{"formula": "Pt2TeS3", "sg": "P-3m1", "xc": "r²SCAN+D3(BJ)", "density [g/cm³]": 8.143, "mean distance to the nearest neighbour [Å]": 2.437, "lattice constant a [Å]": 7.274, "lattice constant c [Å]": 5.465, "mean distance from S to its 3 nearest neighbours [Å]": 2.394, "mean distance from Te to its 3 nearest neighbours [Å]": 2.682}